| compound | case | functional | remark | result |
|---|---|---|---|---|
| CH₃CH(CH₃)O/C54-TiSi₂(131) adlayer (Si/Ti-terminated substrate, axes a < b < c) | surface cell area 1.11 nm² | r2SCAN+rVV10//rev-vdW-DF2 | not checked against measurements; the surface itself rearranges; at best metastable in rev-vdW-DF2; a forced packing, past saturation; may be far too high, as forms that rebuild the surface were set aside | Ē_f per adsorbate (θ = 7.2 nm⁻², zero of energy: CH₄(g), H₂O(g), H₂(g)) 2.26 eV |
| CH₃O(ads) layer on TiSi(210) (Si-term., b < c < a) | surface cell area 0.97 nm² | rev-vdW-DF2 | not checked against measurements | Ē_f per adsorbate (θ = 1.0 nm⁻², zero of energy: CH₄(g), H₂O(g), H₂(g)) -0.14 eV; Ē_f per adsorbate (θ = 2.1 nm⁻², zero of energy: CH₄(g), H₂O(g), H₂(g)) -0.15 eV; Ē_f per adsorbate (θ = 3.1 nm⁻², zero of energy: CH₄(g), H₂O(g), H₂(g)) -0.12 eV; Ē_f per adsorbate (θ = 4.1 nm⁻², zero of energy: CH₄(g), H₂O(g), H₂(g)) -0.11 eV; Ē_f per adsorbate (θ = 6.2 nm⁻², zero of energy: CH₄(g), H₂O(g), H₂(g)) 0.00 eV; Ē_f per adsorbate (θ = 8.2 nm⁻², zero of energy: CH₄(g), H₂O(g), H₂(g)) 0.13 eV |
| adsorbed SiH on the (101̄5) surface of ruthenium | surface cell area 1.35 nm² | optB88-vdW//rev-vdW-DF2 | - | average formation energy per adsorbate with respect to SiH₄ and H₂ gases, 0.7 adsorbates/nm² -2.31 eV; average formation energy per adsorbate with respect to SiH₄ and H₂ gases, 5.9 adsorbates/nm² -2.06 eV; average formation energy per adsorbate with respect to SiH₄ and H₂ gases, 8.9 adsorbates/nm² -1.83 eV; average formation energy per adsorbate with respect to SiH₄ and H₂ gases, 10.3 adsorbates/nm² -1.78 eV; average formation energy per adsorbate with respect to SiH₄ and H₂ gases, 11.8 adsorbates/nm² -1.72 eV; average formation energy per adsorbate with respect to SiH₄ and H₂ gases, 13.3 adsorbates/nm² -1.51 eV |
| an adlayer of NH on Sc/Si-terminated ScSi(010) (axes c < a < b) | 1.16 nm² cell | rev-vdW-DF2 | not checked against measurements; lies above a mixture of thinner and denser layers in rev-vdW-DF2 | average formation energy per adsorbate with respect to NH₃ and H₂ gases, 6.9 adsorbates/nm² -0.62 eV; average formation energy per adsorbate with respect to NH₃ and H₂ gases, 12.0 adsorbates/nm² -0.49 eV |
| an adlayer of CH3C on Ni(111) | 0.85 nm² cell | rev-vdW-DF2 | not checked against measurements | average formation energy per adsorbate with respect to CH₄ and H₂ gases, 9.4 adsorbates/nm² 1.56 eV; average formation energy per adsorbate with respect to CH₄ and H₂ gases, 10.6 adsorbates/nm² 1.86 eV |
| an adlayer of acac on Ir(111) | 1.03 nm² cell, acac: acetylacetonate | optB88-vdW//rev-vdW-DF2 | not checked against measurements; at best metastable in rev-vdW-DF2; a forced packing, past saturation | Ē_f per adsorbate (θ = 4.8 nm⁻², zero of energy: CH₄(g), H₂O(g), H₂(g)) 5.25 eV |
| an adlayer of NH on Al-terminated γ-TiAl(110) | 1.37 nm² cell | optB88-vdW//rev-vdW-DF2 | not checked against measurements; the surface itself rearranges; lies above a mixture of thinner and denser layers in rev-vdW-DF2 | average formation energy per adsorbate with respect to NH₃ and H₂ gases, 11.0 adsorbates/nm² -1.01 eV |
| adsorbed (CH₃)₃CN on the (111) surface of molybdenum | surface cell area 1.55 nm² | rev-vdW-DF2 | not checked against measurements; the surface itself rearranges; a forced packing, past saturation | Ē_f per adsorbate (θ = 5.2 nm⁻², zero of energy: CH₄(g), NH₃(g), H₂(g)) 2.87 eV |
| adsorbed layer of O atoms on Co/Si-terminated CoSi₂(110) | surface cell area 1.21 nm² | RPBE//rev-vdW-DF2 | not checked against measurements; the surface itself rearranges; lies above a mixture of thinner and denser layers in rev-vdW-DF2 | integral formation energy per adsorbate at 7.4 nm⁻², referred to gaseous O₂ -3.19 eV; integral formation energy per adsorbate at 12.4 nm⁻², referred to gaseous O₂ -3.00 eV |
| an adlayer of acac on Ni/Si-terminated NiSi(010) (axes b < a < c) | 1.16 nm² cell, acac: acetylacetonate | rev-vdW-DF2 | not checked against measurements; at best metastable in rev-vdW-DF2; a forced packing, past saturation | Ē_f per adsorbate (θ = 5.2 nm⁻², zero of energy: CH₄(g), H₂O(g), H₂(g)) 5.29 eV |
| an adlayer of CH on Rh(111) | 1.01 nm² cell | optB88-vdW//rev-vdW-DF2 | - | average formation energy per adsorbate with respect to CH₄ and H₂ gases, 1.0 adsorbates/nm² 0.66 eV; average formation energy per adsorbate with respect to CH₄ and H₂ gases, 4.0 adsorbates/nm² 0.70 eV; average formation energy per adsorbate with respect to CH₄ and H₂ gases, 6.0 adsorbates/nm² 0.74 eV; average formation energy per adsorbate with respect to CH₄ and H₂ gases, 7.9 adsorbates/nm² 0.79 eV; average formation energy per adsorbate with respect to CH₄ and H₂ gases, 9.9 adsorbates/nm² 0.93 eV; average formation energy per adsorbate with respect to CH₄ and H₂ gases, 11.9 adsorbates/nm² 1.05 eV |
| CH₃C adlayer on the Si-terminated MoSi₂(112) surface (tetragonal phase) | surface cell area 1.24 nm² | rev-vdW-DF2 | not checked against measurements; lies above a mixture of thinner and denser layers in rev-vdW-DF2 | average formation energy per adsorbate with respect to CH₄ and H₂ gases, 4.0 adsorbates/nm² 1.56 eV |
| an adlayer of CN on Cu(111) | 0.9 nm² cell | RPBE//rev-vdW-DF2 | a forced packing, past saturation | Ē_f per adsorbate (θ = 14.4 nm⁻², zero of energy: CH₄(g), NH₃(g), H₂(g)) 4.74 eV |
| atomic O adlayer on Si-terminated TaSi₂(101̄2) | surface cell area 1.53 nm² | RPBE//rev-vdW-DF2 | not checked against measurements | integral formation energy per adsorbate at 0.7 nm⁻², referred to gaseous O₂ -3.37 eV; integral formation energy per adsorbate at 2.0 nm⁻², referred to gaseous O₂ -3.33 eV |
| an adlayer of NH on Al-terminated θ-CuAl2(001) | 1.46 nm² cell | RPBE//rev-vdW-DF2 | not checked against measurements; the surface itself rearranges | average formation energy per adsorbate with respect to NH₃ and H₂ gases, 10.9 adsorbates/nm² -0.70 eV; average formation energy per adsorbate with respect to NH₃ and H₂ gases, 11.6 adsorbates/nm² -0.60 eV; average formation energy per adsorbate with respect to NH₃ and H₂ gases, 13.0 adsorbates/nm² -0.38 eV |
| Si adlayer on the Co(0001) surface | surface cell area 0.85 nm² | RPBE//rev-vdW-DF2 | not checked against measurements; lies above a mixture of thinner and denser layers in rev-vdW-DF2 | average formation energy per adsorbate with respect to SiH₄ and H₂ gases, 4.7 adsorbates/nm² -0.41 eV; average formation energy per adsorbate with respect to SiH₄ and H₂ gases, 7.1 adsorbates/nm² -0.48 eV; average formation energy per adsorbate with respect to SiH₄ and H₂ gases, 9.4 adsorbates/nm² -0.48 eV |
| OH/Ti₅Si₃(0001), Si/Ti-terminated surface | surface cell area 1.44 nm² | r2SCAN+rVV10//rev-vdW-DF2 | not checked against measurements; the surface itself rearranges; run without spin, with rev-vdW-DF2's change with spin added | average formation energy per adsorbate with respect to H₂O and H₂ gases, 8.3 adsorbates/nm² -1.45 eV; average formation energy per adsorbate with respect to H₂O and H₂ gases, 12.5 adsorbates/nm² -1.21 eV |
| layer of adsorbed CHC on aluminum-terminated RuAl (100) | surface cell area 1.07 nm² | optB88-vdW//rev-vdW-DF2 | not checked against measurements | average formation energy per adsorbate with respect to CH₄ and H₂ gases, 0.9 adsorbates/nm² 3.39 eV; average formation energy per adsorbate with respect to CH₄ and H₂ gases, 1.9 adsorbates/nm² 3.38 eV; average formation energy per adsorbate with respect to CH₄ and H₂ gases, 3.7 adsorbates/nm² 3.41 eV; average formation energy per adsorbate with respect to CH₄ and H₂ gases, 5.6 adsorbates/nm² 3.46 eV; average formation energy per adsorbate with respect to CH₄ and H₂ gases, 7.4 adsorbates/nm² 3.50 eV; average formation energy per adsorbate with respect to CH₄ and H₂ gases, 8.4 adsorbates/nm² 3.57 eV |
| an adlayer of Cp on Pt(111) | 1.29 nm² cell | r2SCAN+rVV10//rev-vdW-DF2 | not checked against measurements | average formation energy per adsorbate with respect to CH₄ and H₂ gases, 0.8 adsorbates/nm² 4.26 eV; average formation energy per adsorbate with respect to CH₄ and H₂ gases, 1.6 adsorbates/nm² 4.41 eV; average formation energy per adsorbate with respect to CH₄ and H₂ gases, 2.3 adsorbates/nm² 4.47 eV; average formation energy per adsorbate with respect to CH₄ and H₂ gases, 3.1 adsorbates/nm² 4.72 eV |
| an adlayer of NH on Si-terminated PtSi(011) (axes b < a < c) | 1.58 nm² cell | RPBE//rev-vdW-DF2 | not checked against measurements; the surface itself rearranges | average formation energy per adsorbate with respect to NH₃ and H₂ gases, 0.6 adsorbates/nm² 0.57 eV; average formation energy per adsorbate with respect to NH₃ and H₂ gases, 7.6 adsorbates/nm² 0.60 eV |
| CHC/CoSi(100), Co/Si-terminated surface | surface cell area 1.17 nm² | optB88-vdW//rev-vdW-DF2 | not checked against measurements | average formation energy per adsorbate with respect to CH₄ and H₂ gases, 0.9 adsorbates/nm² 3.22 eV; average formation energy per adsorbate with respect to CH₄ and H₂ gases, 1.7 adsorbates/nm² 3.34 eV; average formation energy per adsorbate with respect to CH₄ and H₂ gases, 2.6 adsorbates/nm² 3.28 eV; average formation energy per adsorbate with respect to CH₄ and H₂ gases, 4.3 adsorbates/nm² 3.21 eV; average formation energy per adsorbate with respect to CH₄ and H₂ gases, 5.1 adsorbates/nm² 3.20 eV |